Computed values

r2SCAN predicts that LaSc3Si3 (Pnma) (remark: the magnetic order is undecided) has a largest atomic moment of 0.18 μB, a magnetisation of 0.00 T, a size of the spin polarisation at Fermi level of 0.00 % and a lead of parallel spins over the best other order of -1 meV per magnetic atom.